Crystal, Case, Method, Remark, Result
two CsCl-type IrAl(110) electrodes joined by 15.8 O atoms per nm², "listed from the bottom up, close-packed rows parallel", PBEsol with spin–orbit coupling + Landauer transport, the same calculation in r2SCAN missed its lab check on sharp joins of pure metals; an idealized interface; a lower structure may exist, "area-normalized resistance 106 fΩ m²; electron reflection coefficient R (mean) 97.0 %; area-normalised Landauer conductance, G/A 0.009162 ×10¹⁵ S/m²"
Σ11 (7 7 10)/(1 1 14)[1-10] asymmetric tilt grain boundary in bcc W, -, PBEsol + Landauer transport, the same calculation in r2SCAN missed its lab check, "area-normalized resistance 1.54 fΩ m²; R̄ (incident from (7 7 10) grain) 58.5 %; R̄ (incident from (1 1 14) grain) 60.0 %; area-normalised Landauer conductance, G/A 0.3849 ×10¹⁵ S/m²"
(21-31) twin boundary of HCP Ti, -, PBEsol + Landauer transport, the same calculation in r2SCAN missed its lab check; may depend on the cell's size; its magnetic state is unsure, "area-normalized resistance 2.77 fΩ m²; electron reflection coefficient R (mean) 63.8 %; area-normalised Landauer conductance, G/A 0.2297 ×10¹⁵ S/m²"
symmetric tilt grain boundary in hcp Hf with tilt axis [1-210] and grain boundary plane (10-16), -, r2SCAN + Landauer transport, this method missed its lab check; may not be converged, "area-normalized resistance 3.32 fΩ m²; electron reflection coefficient R (mean) 65.6 %; area-normalised Landauer conductance, G/A 0.1976 ×10¹⁵ S/m²"
CsCl-type IrAl(110) / one sheet of graphene / CsCl-type IrAl(110) junction, "listed from the bottom up, matched at 4:10:4 surface cells, strained by up to 1.4%, each crystal's close-packed rows turned from the last one's by 6° then 6°, taking the sheet's zigzag rows", PBEsol with spin–orbit coupling + Landauer transport, the same calculation in r2SCAN missed its lab check on sharp joins of pure metals; an idealized interface, "area-normalized resistance 268 fΩ m²; electron reflection coefficient R (mean) 98.7 %; area-normalised Landauer conductance, G/A 0.003686 ×10¹⁵ S/m²"
Σ9 (221) twin boundary in B20 CoSi, -, r2SCAN + Landauer transport, "this method missed its lab check on pure metals' clean boundaries; sensitive to the cell, as the crystal has few channels; may not be converged", "area-normalized resistance 43.7 fΩ m²; electron reflection coefficient R (mean) 74.5 %; area-normalised Landauer conductance, G/A 0.01705 ×10¹⁵ S/m²"
L10 TiAl(101) / 2.9 O atoms per nm² / L10 TiAl(101) junction, "listed from the bottom up, close-packed rows parallel, the two leads aligned", PBEsol + Landauer transport, the same calculation in r2SCAN missed its lab check on sharp joins of pure metals; an idealized interface; its magnetic state is unsure, "area-normalized resistance 1.68 fΩ m²; electron reflection coefficient R (mean) 59.4 %; area-normalised Landauer conductance, G/A 0.3534 ×10¹⁵ S/m²"